Simulation summary

At the harmonic transition-state theory on optB88-vdW//rev-vdW-DF2 level, the reaction HBr* → Br* + H* on Si-terminated hexagonal MoSi2(10-11) (remark: the same calculation in rev-vdW-DF2 missed its lab check on barriers; the surface itself rearranges) shows a log10 of the backward rate constant in s⁻¹ (300 °C, per site at unit coverages) of -1.1. At the ωB97X-D3(BJ) level, gas-phase abstraction from HfF₄ by SiH₃ to form HfF₃ and SiH₃F shows an activation entropy at 298 K and 1 bar (from separated reactants, doublet path) of -129.2 J/(mol K) and a zero-point contribution to the activation enthalpy (from separated reactants, doublet path) of 7.8 kJ/mol. According to PBEsol, anatase TiO2 with 2 Lu for Ti and 1 O vacancy in 12 formula units (lowest arrangement found, stress-free, space group P1, the ideal anatase cell's axes a ≤ b, single domain at 0 K and fixed strain) (remark: the same calculation in r2SCAN+rVV10 missed its lab check) has a mean static permittivity of 35.8, a static permittivity along a of 53.6, a static permittivity along b of 31.6 and a static permittivity along c of 22.2. At the LAK on r²SCAN geometries level, a Zn atom (bonded to 4 O; 2.57 Å from the defect) at an O vacancy holding one H (charge +1; as H on metal; the missing O was bonded to 2 In, 1 Ga and 1 Zn; nearest metals Ga at 1.9 Å, In at 2.4 Å, In at 2.5 Å, Zn at 2.6 Å and In at 3.4 Å) in amorphous In-Ga-Zn-O (In:Ga:Zn = 3:1:1) (remark: such values missed their lab check; a learned potential made the glass) shows a quadrupole coupling C_Q of ⁶⁷Zn of -29.5 MHz. According to ωB97X-D3(BJ), the vapor-phase conversion of MoO₂Br₂ and AlCl₃ into MoO₂BrCl and AlBrCl₂ by exchange of ligands has a reaction entropy at 298 K and 1 bar of 15.8 J/(mol K) and a zero-point contribution to the reaction enthalpy of 0.1 kJ/mol. At the r²SCAN+rVV10//rev-vdW-DF2 level, CH2C(CH2)CH2O adsorbed on Ru(10-15) (remark: the same calculation in rev-vdW-DF2 missed its lab check) shows a formation energy (against CH4(g), H2O(g) and H2(g)) of 2.52 eV. According to HSE06 on r²SCAN geometries, an O atom (bonded to 1 In and 3 Zn at 1.90 to 2.17 Å) in amorphous In-Ga-Zn-O (In:Ga:Zn = 5:1:6) (defect-free, quenched sample 4) (remark: such values missed their lab check; a learned potential made the glass) has a quadrupole coupling C_Q of ¹⁷O of 2.02 MHz. According to ωB97M-V//ωB97X-D3(BJ), the gas-phase dissociation SiCl(OMe)⁻ → SiCl⁻ + OCH3 (remark: not checked against measurements) has a dissociation energy at 0 K of 4.04 eV. At the ωB97M-V//r²SCAN+rVV10 level, H₂S on OH-terminated Si(111), all top-layer Si dangling bonds capped by OH (coverage 0.87 per nm², intact) (remark: not checked against measurements; an idealized termination) shows an adsorption energy (negative if bound) of -0.37 eV. According to r²SCAN molecular dynamics, one impact of a neutral 5 eV Cl atom on monolayer of MoS2 (incident along the normal, aimed at a point 0.1 Å from the highest Mo atom, on a line that passes 1.77 Å from S at the top and 1.80 Å from S at the top, slab at 0 K, depths below the host's highest atom, negative above it) (remark: one trajectory, not a mean) has a distance from the projectile to its nearest atom (at 97.5 fs) of 2.47 Å, a distance from the projectile to its nearest atom (at 116.5 fs) of 2.66 Å, a distance from the projectile to its nearest atom (at 136 fs) of 3.19 Å and a distance from the projectile to its nearest atom (at 156.6 fs) of 3.85 Å. At the r²SCAN+rVV10 level, the removal of one surface atom as PCl3(g) on InP(110) (initially clean) + 2.0 HCl(ads) per nm² (1.47 nm² cell) (remark: not checked against measurements; an upper bound) shows a removal energy (at the easiest site found, with any ligands taken from the surface) of 5.74 eV. At the transition-state theory with Eckart tunneling on PBE0-D3(BJ)//ωB97X-D3(BJ) level, the gas-phase reaction of Pt(CH₂CHCH₂)₂ with HI giving the oxidative-addition product PtH(CH₂CHCH₂)₂I (remark: the same calculation in ωB97M-V missed its lab check on rates; may be far slower at low pressure) shows a log10 of the rate constant in cm³ molecule⁻¹ s⁻¹ (100 °C, high-pressure limit) of -15.5, a log10 of the rate constant in cm³ molecule⁻¹ s⁻¹ (200 °C, high-pressure limit) of -15.0, a log10 of the rate constant in cm³ molecule⁻¹ s⁻¹ (300 °C, high-pressure limit) of -14.7 and a log10 of the rate constant in cm³ molecule⁻¹ s⁻¹ (400 °C, high-pressure limit) of -14.5. At the rev-vdW-DF2//r²SCAN+rVV10 level, the reaction GeH4(g) → GeH3* + H* (dissociative adsorption) at the two atoms of one dimer (bare Si and bare Si) on clean silicon (001) 2×1 surface with one antimony atom in the nearest like top-layer site not bonded to the site (2.36 nm² cell) (remark: not checked against measurements) shows an adsorption energy before reaction (negative if bound) of -0.36 eV and a reaction energy (from the separated reactants to the product) of -2.22 eV. According to r²SCAN, an O vacancy holding two H (charge +1; as two H on metals; the missing O was bonded to 3 In and 1 Zn; nearest metals In at 2.0 Å, Zn at 2.1 Å, In at 2.3 Å, In at 2.5 Å and Zn at 3.6 Å) in amorphous In-Ga-Zn-O (In:Ga:Zn = 2:1:2) (remark: not checked against measurements; a learned potential made the glass; the structure isn't a minimum in HSE06; this form is never the stable one in HSE06) has a standard deviation of the whole ESR pattern from In, Ga and H hyperfine splittings of 28.6 mT, a standard deviation of the whole ESR pattern from In, Ga and H hyperfine splittings (without the nucleus that adds most) of 17.2 mT and a participation ratio of the spin (as a share of a cell of about 160 atoms) of 0.051. According to transition-state theory on optB88-vdW//r²SCAN+rVV10, MoO2Cl2 adsorbed on a full inhibitor layer of ethanol (bound by EtOH + OH* → C2H5O* + H2O; 5.4 per nm²) on OH-terminated amorphous Al₂O₃ (7.2 OH nm⁻²) (1.11 nm² cell) (remark: not checked against measurements; one patch of a glass that a learned potential made; the slab has a lower form; with estimated vibrations) has a Arrhenius activation energy of molecular desorption (400 °C) of 0.90 eV, a log10 of the rate constant of molecular desorption in s⁻¹ (250 °C) of 9.5, a log10 of the rate constant of molecular desorption in s⁻¹ (400 °C) of 11.4 and a log10 of the rate constant of molecular desorption in s⁻¹ (550 °C) of 12.7. According to HSE06, an interstitial N2 molecule in amorphous Ga-Zn oxide (Ga:Zn = 1:1) (at a site beside a void where it rests at charge 0 as an N2 molecule, with N bonded to no metal, and N bonded to Zn at 2.29 Å, Fermi level at the conduction band minimum, against N2 gas) (remark: a learned potential made the glass; not checked against measurements; without dispersion; one site in one model) has a formation energy (charge 0) of 1.76 eV. According to LAK on r²SCAN geometries, an O atom (bonded to 3 In and 1 Zn; 3.12 Å from the defect) at an O vacancy holding two H (charge +2; as one H on metal and a hydroxyl; the missing O was bonded to 4 In and 1 Zn; nearest metals Zn at 2.0 Å, In at 2.3 Å, In at 2.6 Å, In at 2.7 Å and In at 2.8 Å) in amorphous In-Zn oxide (In:Zn = 5:1) (remark: such values missed their lab check; a learned potential made the glass) has a quadrupole coupling C_Q of ¹⁷O of 1.61 MHz. At the rev-vdW-DF2 level, CH₃C(O)CHC(CH₂)O on Al/Co-terminated CoAl(110) (remark: this method missed its lab check) shows a formation energy (against CH4(g), H2O(g) and H2(g)) of 3.86 eV. At the ωB97M-V/C-PCM//B3LYP-D4 level, the reaction of HCl with GeCl₃–OGeH₃ (model compound for GeO₂) that cleaves the Ge–O linkage in aqueous solution (3 further explicit waters, etchant at 1 mol/L, its parts already together, associative path) (remark: this method missed its lab check) shows a Gibbs energy barrier at 25 °C (largest rise from the reactants or any minimum reached first) of 47.0 kJ/mol and a log10 of the Eyring rate per bond in s⁻¹ (25 °C, 1 mol/L of preassociated etchant) of 4.6. According to HSE06, the point defect Taᵢ in ordered Hf₀.₅Zr₀.₅O₂ (space group Pc) (an ordered alloy, in the lowest form on its migration path) (remark: a rival form or path lies close; not checked against measurements) has a relaxation volume (charge +2, Fermi level at the valence band top) of 18.3 Å³ and a relaxation volume (charge +2, Fermi level at the conduction band bottom) of 21.7 Å³. According to HSE06, the V_{O}–C_{N} pair in sinoite (N₂OSi₂) (charge 0, spin 1/2, about C1 symmetry, nucleus: Si with 1 O at 1.63 Å and 3 N at 1.71 to 1.73 Å, 4.43 Å from the atom with the most spin) (remark: the isotropic part lacks core polarization) has a principal ²⁹Si hyperfine value (smallest in size) of -5.77 MHz, a principal ²⁹Si hyperfine value (middle in size) of -5.87 MHz and a principal ²⁹Si hyperfine value (largest in size) of -7.79 MHz. According to r²SCAN+rVV10//rev-vdW-DF2, SiICH₂CHCH₂ adsorption on Si-terminated MnP-type RhSi(011), axes ordered b < a < c (remark: the same calculation in rev-vdW-DF2 missed its lab check) has a formation energy (against CH4(g), SiH4(g), HI(g) and H2(g)) of 0.40 eV. According to HSE06-D3(BJ)//r²SCAN+rVV10, the reaction N-H* + Hf(NEtMe)4 → N-Hf(NEtMe)3* + HNEtMe (Hf(NEtMe)4 = tetrakis(ethylmethylamido)hafnium) at a full inhibitor layer of acetylacetone (enol) (bound by Hacac + NH2* → C5H7O2* + NH3; 3.4 per nm²), less one molecule per cell, on amorphous Si₃N₄ with 4.3×10¹⁴ cm⁻² NH₂ and 4.3×10¹⁴ cm⁻² NH (1.16 nm² cell) (remark: not checked against measurements; crowded by its periodic images; from a constrained structure, not a true saddle; its edge-sharing tetrahedra may be unusually reactive; one patch of a glass that a learned potential made; the slab has a lower form) has an activation barrier (from the adsorbed state) of 2.70 eV. At the LAK on r²SCAN geometries level, an In atom (bonded to 5 O; 3.15 Å from the defect) at an O vacancy holding one H (charge +1; as H on metal; the missing O was bonded to 2 In and 1 Ga; nearest metals Ga at 1.6 Å, In at 2.1 Å, In at 2.9 Å, In at 3.1 Å and Ga at 3.2 Å) in amorphous In-Ga-Zn-O (In:Ga:Zn = 4:2:3) (remark: such values missed their lab check, which had only other elements; a learned potential made the glass) shows a quadrupole coupling C_Q of ¹¹⁵In of 198 MHz.